Cu4Zr3Si4 (Immm, orthorhombic); DFT (r2SCAN); E_form -0.6 eV/atom
LiRh2Sb (Fm-3m); r²SCAN+rVV10, for the best-conducting or the mean polarisation (remark: above a zero of ε1 at 1.29 eV that is too damped to count); energy of the lowest-lying plasmon mode for the most conducting or the mean polarization 19.10 eV
Nb2TiC (Cmmm, orthorhombic); r²SCAN, for the best-conducting or the mean polarisation (remark: above a zero of ε1 at 1.59 eV that is too damped to count); energy of the lowest-lying plasmon mode for the most conducting or the mean polarization 11.20 eV
Ba4Ag3Zn (Pmm2); isotropic Eliashberg theory in r²SCAN; isotropic Eliashberg Tc (r2SCAN) 0.1 K
Zn2CaP2(0001) slab (P-3m1, trigonal); r²SCAN+rVV10; surface formation energy 0.7 J m-2
BaSi4O9 (P321); MPB, on r²SCAN with the gap of HSE06; short-wavelength limit of anomalous group-velocity dispersion in a waveguide 554 nm
GaKTe2 (I-42d, tetragonal); r²SCAN+rVV10; density 4.30 g cm⁻³; E_hull (compound itself excluded from the hull) 51 meV/atom; cohesive energy of the solid 3.03 eV/atom
PdLi2O3(001) slab (C2/m, monoclinic); DFT (r2SCAN); ionisation energy 3.8 eV
V2In2O7(331) slab (Fd-3m, cubic); DFT (r2SCAN); surface formation energy 0.9 J m-2
Mg2SrBa3Te2O12 (R3m, rhombohedral); hybrid DFT (HSE06); calculated bandgap energy 4.1 eV
chalcopyrite SnBeAs2 (I-42d, tetragonal); r²SCAN+rVV10; lattice thermal conductivity along the a axis at 300 K from the Boltzmann transport equation with r2SCAN 26.34 W m⁻¹ K⁻¹; r2SCAN lattice thermal conductivity κL in the b direction at 300 K from the phonon Boltzmann equation 26.34 W m⁻¹ K⁻¹; lattice contribution to the c-axis thermal conductivity at 300 K from Boltzmann transport theory at the r2SCAN level 22.78 W m⁻¹ K⁻¹; mean free path above which phonons carry half of the heat at 300 K (Boltzmann transport, r²SCAN) 238.6 nm; lattice contribution to the thermal conductivity at 300 K (directional average, single isotope per element, r2SCAN + BTE) 26.86 W m⁻¹ K⁻¹; four-phonon (4ph) share of scattering among the phonons responsible for heat transport at 300 K from the Peierls–Boltzmann equation in r2SCAN 7.6 %
HgY4Te3 (Cmmm, orthorhombic); r²SCAN+rVV10; principal plasma energy ratio ħω_p,mid/ħω_p,max 0.95; α_sol (flat surface) 57 %; luminous transmittance in daylight (10 nm film) 50 %; −Re(ε)/Im(ε) at a wavelength of 633 nm 0.00; reflectance (633 nm) 38 %; polarised reflectance contrast ΔR at 633 nm 4 points
Ru2ZrSc (Fm-3m, cubic); phonons alone in r²SCAN, at 300 K; electron mean free path λ at 300 K (r2SCAN, with any SOC correction) 27.8 nm; resistivity due to electron-phonon scattering at 300 K 4.33 uOhm cm
PtNa2S2(011) slab (Cmc21, orthorhombic); r²SCAN+rVV10 (remark: may be polar); surface formation energy 0.7 J m-2
VTiGeC (P63mc, hexagonal); DFT (r2SCAN) (remark: the magnetic order is undecided); total magnetic moment per atom 0.1 μB/atom
Sc5AsS4 (Immm, orthorhombic); DFT (r2SCAN); density 3.89 g cm⁻³; E_hull (compound itself excluded from the hull) 13 meV/atom; cohesive energy of the solid 5.48 eV/atom; electronic density of states at the Fermi level N(EF) 0.48 per eV per atom
Ba10Bi7Nb3O30 (P-1); hybrid DFT (HSE06); calculated bandgap energy 1.6 eV
ZnCu2SiTeSe3 (P1, triclinic); r²SCANh, of the electrons alone, at long wavelengths; optical birefringence 0.032; refractive index 2.814
Ta2Mn4O9 (P-3c1, trigonal); DFT (r2SCAN); calculated Kane energy at the minimum direct band gap 0.09 eV
Sm2Ge2O7 (C2/m); hybrid DFT (HSE06) (remark: 4f levels left out); calculated Eg (direct) 5.73 eV
LiZnBO3 (Cc), temperature: 300, grain: 20, mass of: Zn, mass: 9.0; Boltzmann equation in r²SCAN, with Zn's mass set to 9; orientationally averaged lattice thermal conductivity κ_lat with boundary scattering in 20 nm grains and the mass of one element changed (r²SCAN-BTE, T = 300 K) 3.51 W m⁻¹ K⁻¹
Ni8Co3 (C2/m, monoclinic); DFT (PBEsol); density 9.39 g cm⁻³; E_hull (compound itself excluded from the hull) 11 meV/atom; electronic density of states at the Fermi level N(EF) 1.22 per eV per atom
BaPt6P2 (Pa-3); DFT (r2SCAN); total magnetic moment per atom 0.0 μB/atom
MgNaSb (P4/nmm, tetragonal); DFT (r2SCAN); density 3.41 g cm⁻³; E_hull (compound itself excluded from the hull) -118 meV/atom; cohesive energy of the solid 2.44 eV/atom
TaSe4 (C2/c, monoclinic); r²SCAN+rVV10; average volume per atom 24 Å³/atom
SrFeIrO6 (P312); r²SCAN with the gap of HSE06, with independent particles; film extinction coefficient at 365 nm 1.01; index of refraction of the film at 365 nm 2.56
LiBaScS3 (Cmcm); DFT (r2SCAN); rigidity modulus 37 GPa; elastic modulus (E) 92 GPa
CdSr3O4 (Cmmm, orthorhombic); DFT (r2SCAN); E_form -2.5 eV/atom
CsBrF6(11-20) slab (R-3, rhombohedral); r²SCAN+rVV10; ionisation energy 8.2 eV
Sc3BiTe2(010) slab (Immm, orthorhombic); DFT (r2SCAN); surface formation energy 0.4 J m-2
Na2Ni7O14 (P-1); r²SCANh; highest magnetic moment on any atom 0.87 Bohr magnetons; saturation magnetisation μ_0M_s 0.00 T; energetic preference for ferromagnetism over the lowest-lying alternative ordering -3 meV per magnetic atom
ZnCu2SiTe3S (Cm, monoclinic); hybrid DFT (HSE06); calculated Eg (direct) 1.30 eV